* SrNi2Ga2 (I4/mmm), (101) surface, 11.5 Å film: r2SCAN+rVV10 surface energy 1.2 J/m²